orthorhombic Rh2Si (space group Pnma), isostructural with Co2Si, axes chosen so that b < a < c, pulled parallel to [001], only the axial stress nonzero; r2SCAN; transverse strain along [100] at 15% tensile strain -5.0 %; transverse strain along [100] at 17.5% tensile strain -5.3 %; transverse strain along [100] at 20% tensile strain -5.7 %; transverse strain along [100] at 22.5% tensile strain -6.0 %
oxidative addition (OA) saddle point of the gas-phase reaction RhCl3 + CH3CH2I → Rh(C2H5)Cl3I, on the triplet surface; ωB97X-D3(BJ); modulus of the imaginary frequency ω‡ 308 cm⁻¹; total Hirshfeld charge of the reactant 1 fragment -0.30 e; summed atomic spin populations Σρ_spin of the reactant 1 fragment 1.79